Calculated properties

Calculations on NH3 on hydroxylated SrO-terminated tetragonal SrTiO3(001) with 3.3 μ2-OH (Sr–OH–Sr) and 3.3 lattice OH per nm² (adsorbed without dissociation, 0.83/nm²) with r2SCAN+rVV10 (remark: the real surface's reconstruction is left out; the surface is metastable, as it has a lower form) yield a shortest bond from adsorbate N to surface Sr of 2.75 Å, a shortest hydrogen bond (N-H···O, from the adsorbate's H to the acceptor) of 2.08 Å and a largest change in N-H bond length on adsorption of 0.015 Å.